Calculated properties

With r2SCAN+rVV10, we obtain for the etch step *Al + *OH + HF(g) + NH3(g) → *Al-F + H2O(g) + NH3(g) (HF turning OH into H2O, with NH3 as the proton's relay) on AlN(10-10), with one OH on each top Al and one H on each top N (0.93 nm² cell) (remark: the saddle covers only a later part of the step; the surface is metastable, as it has a lower form; charges from the smooth valence density) a QTAIM charge of the reacting Al atom in the transition state of 2.44 e, a QTAIM charge of the reacting O atom in the transition state of -1.49 e, a QTAIM charge of the reacting F atom in the transition state of -0.83 e and a QTAIM charge of the reacting N atom in the transition state of -1.34 e.